A two-dimensional crystal of HfZrSn<sub>4</sub>S<sub>12</sub> was studied in HSEsol, where its E<sub>vac</sub> − E<sub>VBM</sub> equals 7.35 eV.
A two-dimensional crystal of GeCrTe<sub>3</sub> (R-3) (1 layer) was studied in rev-vdW-DF2, where its E<sub>vac</sub> − E<sub>VBM</sub> equals 5.09 eV.
A sheet of SnBeS2 (Cm) (1 layer) was studied in PBE+D3 (remark: doubtful), where its E<sub>vac</sub> − E<sub>VBM</sub> equals 5.77 eV.
Within DFT (LDA), a two-dimensional crystal of Bi<sub>2</sub>Te<sub>3</sub> (bismuth telluride) (R-3m) (2 layers) is found to have an E<sub>vac</sub> − E<sub>VBM</sub> of 5.22 eV. In experiments on Bi2Te3 (R-3m), the ionisation energy is 5.3 eV (photoemission threshold).
The (101) facet of tetragonal thallium indium diselenide (I4/mcm) (5.2 Å film) was studied in DFT-PBEsol, where its E<sub>vac</sub> − E<sub>VBM</sub> equals 4.70 eV.
Within HSE06@PBE, a two-dimensional crystal of MoSSe (P6<sub>3</sub>mc) (3 layers) (remark: doubtful) is found to have an E<sub>vac</sub> − E<sub>VBM</sub> of 3.99 eV.
The (001) facet of Al<sub>2</sub>SiO<sub>5</sub> (Cmcm) (9.1 Å film) was studied in HSE06@PBE, where its E<sub>vac</sub> − E<sub>VBM</sub> equals 9.34 eV.
The (001) facet of CdSb (cadmium antimonide) (Pbca) (8.7 Å film) was studied in DFT (LDA), where its E<sub>vac</sub> − E<sub>VBM</sub> equals 4.67 eV.